Calculations on P42/nmc-phase ZrO2 whose cation sites are 6.25% Gd and whose O sites are 1.56% vacant, the vacancies compensating the dopant (epitaxially strained to the (111) plane of the polar phase at -3% biaxial strain, in its own lowest-energy orientation, single Zr30Gd2O63 SQS) with r²SCAN (remark: the same calculation in r2SCAN+rVV10 missed its lab check; the tetragonal cell is distorted, and is tetragonal only on average) yield an energy relative to the antipolar Pbca film of -44.8 meV per formula unit.
Calculations on the reaction MoOCl4* → MoOCl3* + Cl* on Mo(110) precovered with 10.7 Si per nm² (1.12 nm² cell) with r2SCAN+rVV10//rev-vdW-DF2 (remark: the same calculation in rev-vdW-DF2 missed its lab check on clean surfaces' barriers; the surface itself rearranges; an adsorbed state may be short-lived; it may split as it lands; a ligand has nearly left the adsorbed molecule) yield an energy barrier for the surface reaction from the adsorbed initial state of 0.12 eV.
Calculations on As on Sb's site in orthorhombic Sb2Se3 (space group Pnma) (on the 4c site with 5 Se neighbours at a mean 2.84 Å, with the pure elements as reservoirs) with r2SCAN+rVV10 with HSE06 band edges (remark: not checked against measurements) yield a formation energy with the Fermi level at midgap of 0.49 eV and a thermodynamically stable charge state at EF = E_VBM + Eg/2 of 0.00 e.
Calculations on a Ru atom (bonded to H and 10 C) of intact adsorbed Ru(EtCp)2 on bare Ir(111) (coverage 0.98 per nm²) with PBEsol ΔSCF on r2SCAN+rVV10 geometries (remark: its lab check passed, but had no case like this; partly dissociated, with a bond stretched by over 18%; its calibration, in a metal, may not carry over; at best metastable, as a reacted form is lower; less sure for a transition metal in a compound) yield a Ru 3d5/2 core-level binding energy relative to EF (calibrated against one experimental peak) of 280.74 eV.
With optB88-vdW//r2SCAN+rVV10, we obtain for the reaction C6H13S* → C6H12 + SH* at a full inhibitor layer of hexanethiol (bound by HexSH → C6H13S* + ½ H2; 5.7 per nm²) on pristine Ru(0001) (in-plane cell area 1.57 nm²) (remark: r2SCAN+rVV10 missed its lab check on layers' densities and losses) a reaction energy to the adsorbed products of 1.30 eV.
With ωB97M-V//ωB97X-D3(BJ), we obtain for gaseous SnMeCl3 (name: trichloro(methyl)tin) an E(cation, optimized) − E(cation, neutral geometry) of -0.73 eV and an energy change of the anion on relaxation from the neutral geometry of -1.44 eV.
With PBE0-D3(BJ)/SMD//B3LYP-D4, we obtain for the breaking of the Si–O linkage by the OH⁻ ion in water for phosphosilicate glass modeled as the SiF3-OPO(OH)2 cluster (3 additional explicit H₂O, etchant at 1 mol L⁻¹, alternative pathway (associative) rather than the lowest found) (remark: this method missed its lab check) an overall free-energy barrier ΔG‡ (25 °C, largest climb from the reactants or any earlier minimum) of 25.7 kJ mol⁻¹.
Calculations on the reaction O-H* + HfCp(NMe2)3 → O-Hf(C5H5)(NMe2)2* + HNMe2 (first ligand exchange) on hydroxylated monoclinic HfO2(-111) with 2.3 terminal and 2.3 bridging OH/nm² (in-plane supercell area 1.31 nm²) with ωB97M-V//r2SCAN+rVV10 (remark: r2SCAN+rVV10 missed its lab check on barriers; a barrierless path may exist; a higher saddle may lie on the way; a lower path may exist) yield an Ea from the adsorbed state of 0.07 eV and an apparent barrier referenced to separated reactants of -1.44 eV.
Calculations on Mo(CO)6 adsorbed on a full inhibitor layer of 1,2,4-triazole (bound by triazole + NH2* → C2H2N3* + NH3; 3.4 per nm²), less one molecule per cell, on amorphous Si3N4, surface groups: 4.3 NH2/nm² + 4.3 NH/nm² (in-plane cell area 1.16 nm²) with transition-state theory on r2SCAN+rVV10 (remark: not checked against measurements; one patch of a glass that a learned potential made; the slab has a lower form; with estimated vibrations) yield an Arrhenius Ea for molecular desorption at 250 °C of 0.61 eV, a log10(A_des / s⁻¹) for molecular desorption at 250 °C of 16.4, a log10 of the molecular desorption rate constant in s⁻¹ at 150 °C of 9.2, a log10 of the molecular desorption rate constant in s⁻¹ at 250 °C of 10.6 and a log10 of the molecular desorption rate constant in s⁻¹ at 350 °C of 11.5.
With r²SCAN, we obtain for the 13 O atoms (those within 4 Å of the defect) at an O vacancy (charge +2; the missing O was bonded to 1 Ga and 2 Zn; nearest metals Ga at 2.0 Å, Ga at 3.0 Å, Zn at 3.0 Å, Zn at 3.0 Å and Ga at 3.1 Å) in amorphous InGaZnO4 generated with a cooling rate of 270 K/ps (remark: not checked against measurements; a learned potential made the glass; includes a lasting rearrangement of the glass; without the cell's charged background, about 0.2 eV higher per unit of positive charge) an average defect-induced change in the initial-state O 1s binding energy of the same atoms of 0.20 eV.
With HSE06, we obtain for the Pt_i defect in low quartz (silica) (charge +1, spin 1/2, about C2 symmetry, nucleus: Si with 4 O at 1.60 to 1.64 Å, 3.28 Å from the atom with the most spin, mean of 2 alike) (remark: the isotropic part lacks core polarization) an isotropic hyperfine interaction with the ²⁹Si nucleus of 2.14 MHz and a b(²⁹Si) (A∥ = a + 2b) of -0.35 MHz.
With r2SCAN+rVV10, we obtain for a substrate-free HfO2 film with a thickness of 6 cation layers, cut parallel to the (001) plane of the polar Pca21 crystal (polar axis c, 1×2 cell, with 2 × (OH⁻ added on the positive face and H⁺ added on the negative face), doped with 1 La for Hf and 1 F for O per 52 Å² cell, dopants in the outermost cation layer at the polarization's negative face) (remark: not checked against measurements) an average effective coordination number of La of 3.9, an average La bond length of 2.322 Å, an average q_Bader(La) of 2.18 e, a mean number of cations bound to F of 1, an average F bond length of 2.030 Å and an average q_Bader(F) of -0.78 e.
With r2SCAN+rVV10, we obtain for Pca2₁ ZrO2 with 6.25% Ga on cation sites, compensated by vacancies on 1.56% of O sites (zero external stress, random alloy modelled by one Zr30Ga2O63 SQS) an average Bader charge per Ga atom of 2.00 e, an average Bader charge per Zr atom of 2.69 e and an average Bader charge per O atom of -1.34 e.
Calculations on the gas-phase dissociative electron attachment e⁻ + Rh(iPr-amd) → Rh + iPr-amd⁻ (iPr-amd: N,N'-diisopropylacetamidinato) with r2SCAN-D4//ωB97X-D3(BJ) (remark: not checked against measurements; a ground state's spin is unsure; an atom's spin-orbit lowering may be too small) yield a thermochemical threshold at 0 K of 1.19 eV.
With PBE0-D3(BJ)//ωB97X-D3(BJ), we obtain for the gas-phase dissociative electron attachment e⁻ + AlH2Ph → AlHPh + H⁻ (remark: not checked against measurements) a thermochemical threshold at 0 K of 2.83 eV.
Calculations on gaseous MoEtCl4⁻ (triplet, anion of: tetrachloro(ethyl)molybdenum) with ωB97X-D3(BJ) yield a max. bond angle Cl-Mo-Cl of 174 degrees.
With r2SCAN-D4//ωB97X-D3(BJ), we obtain for the pre-reaction complex of the gas-phase silylation AlH(CH3)2 + SiH2Cl2 → Al(SiHCl2)(CH3)2 + H2 (2S+1 = 1) (remark: not checked against measurements) a relative enthalpy ΔH at 298 K (isolated reactants taken as zero) of -33.1 kJ mol⁻¹.
With CCSD(T)//ωB97X-D3(BJ), we obtain for cleavage of the MgBr–NH2 bond in gas-phase MgBr(NH2) (remark: not checked against measurements) a bond dissociation energy at 0 K of 3.57 eV.
With HSE06, we obtain for W2OsB2 (space group Pnnm) (relaxed using the r2SCAN functional, c the shortest axis and b the longest) a ⟨vF⟩ of 4.48 ×10⁵ m/s.
Calculations on dual cation-doped m-ZrO2 (P21/c) with Y on 12.5% and Ce on 6.25% of cation sites and charge-compensating vacancies on 3.12% of O sites (zero external stress, random alloy modelled by one Zr26Y4Ce2O62 SQS) with GGA-PBEsol (remark: not checked against measurements) yield an average ion-clamped dielectric constant ε∞ of 5.21.
With transition-state theory with Eckart tunneling on r2SCAN-D4//ωB97X-D3(BJ), we obtain for the formation of SiHCl2 and NH3 from SiH2Cl2 and NH2 via gas-phase abstraction a log10(k∞/cm³ molecule⁻¹ s⁻¹) at 100 °C of -12.5, a log10(k∞/cm³ molecule⁻¹ s⁻¹) at 200 °C of -12.5, a log10(k∞/cm³ molecule⁻¹ s⁻¹) at 300 °C of -12.5 and a log10(k∞/cm³ molecule⁻¹ s⁻¹) at 400 °C of -12.4.
Calculations on a Si dangling bond (backed by three C) (charge 0; spin moment 1 μB; 0.7 Å into the 4H-SiC from the interface at the Si face (0001) of 4H-SiC; nearest its centre are Si at 0.0 Å, C at 1.9 Å and C at 1.9 Å) in a stack of SiO2 on the polar faces of 4H-SiC (model 3) with PBEsol on HSE06 geometries (remark: atoms' shifts narrowly missed their lab check; one small model of the interface) yield an initial-state O 1s binding energy shift due to the defect, for a single atom 3.3 Å from the defect centre of 0.01 eV, an initial-state O 1s binding energy shift due to the defect, for a single atom 3.4 Å from the defect centre of 0.00 eV and a defect-induced C 1s XPS binding energy shift in the initial-state approximation, averaged over 2 atoms located 3.6 Å from the center of the defect of 0.01 eV.
With PBE0-D3(BJ), we obtain for gaseous TeEtCl a central-atom-to-ligand Te-C distance of 2.140 Å, a central-atom-to-ligand Te-Cl distance of 2.340 Å, an IAO atomic charge at the Te center of 0.43 e and a central-atom Te charge from Bader charge analysis of 0.63 e.
Calculations on the electron-induced ion-pair dissociation of gaseous CF2CFCF2 into CF2⁺ and C2F3⁻ (parent molecule: pentafluoroallyl radical) with CCSD(T)//ωB97X-D3(BJ) (remark: not checked against measurements) yield a thermochemical threshold at 0 K of 12.18 eV.